## non-crystalline SiO2 with 4.1 surface OH groups per square nanometer, reaction Mo(CO)6 → Mo(CO)5* + CO at a full inhibitor layer of pivalic acid (bound by tBuCOOH + OH* → C5H9O2* + H2O; 2.8 per nm²), less one molecule per cell,, at a gas pressure of 10 Pa, in a 1.45 nm² simulation cell
transition-state theory on HSE06-D3(BJ)//r2SCAN+rVV10 results
remark: not checked against measurements; one patch of a glass that a learned potential made; the slab has a lower form; with estimated vibrations
log10 of the net rate per site in s⁻¹, ignoring competing reactions (150 °C): -8.3
log10 of the net rate per site in s⁻¹, ignoring competing reactions (250 °C): -6.6
log10 of the net rate per site in s⁻¹, ignoring competing reactions (350 °C): -5.5